First-principles data

With r²SCAN+rVV10, we obtain for the band of the bend of AsH bonded to Al and C (the higher in wavenumber of 2 such; one mode per cell) at the reacting site after the step AsH2C(CH3)3(g) → AsHC(CH3)3* + H* (at two bonded surface atoms (bare Al and bare As)) on clean AlAs(110) (1.4 nm² surface cell) (remark: not checked against measurements; the product may have lower forms) an infrared intensity (per cell, field normal to the surface) of 4.8 km/mol. With PBEsol, we obtain for the band of the antisymmetric deformation of SiH3 bonded to Ge (4 modes per cell) at the reacting site after the step Si2H6(g) → SiH3* + SiH3* (at neighbouring atoms of two dimers in one row (bare Ge and bare Ge)) on otherwise H-covered Si(001)-2×1 (2.4 nm² cell) (remark: not checked against measurements; the product may have lower forms) an infrared intensity (per cell, field normal to the surface) of 6.4 km/mol. With rev-vdW-DF2, we obtain for the band of the twist of NH2 bonded to Hf and Si (mixed with the rock of NH2 bonded to Hf and Si; the lower in wavenumber of 2 such; one mode per cell) at the reacting site after the step N-HfCl3* + NH3 → N-HfCl2(NH2)* + HCl (earlier: HfCl4 binds at N-H and loses Cl as HCl) on β-Si3N4(0001) with 6.0 NH2 and 6.0 NH per nm² (1.5 nm² cell) (remark: not checked against measurements; the product may have lower forms) an infrared intensity (per cell, field normal to the surface) of 0.5 km/mol. Calculations on the band of the O-H stretch of OH bonded to two Hf (the 2nd highest in wavenumber of 3 such; 2 modes per cell) on a-HfO$_{2}$ terminated by OH at an areal density of 6.7 nm⁻² (1.2 nm² surface cell) with PBEsol (remark: not checked against measurements; one small patch, and a learned potential made the glass) yield an infrared intensity (per cell, field normal to the surface) of 65 km/mol.